Computed values

Task: estimate the PET-OMAD-S (machine-learned potential) result for ZnSnN2 (Cm, no. 8).
Answer: volume per atom 13.5 Å^3/atom

Q: What does PBE give for KLaTi2O6 (Pmm2, no. 25) ([001] axis strained uniaxially by +2.4%)?
A: The volume per atom is 12.5 Å^3/atom.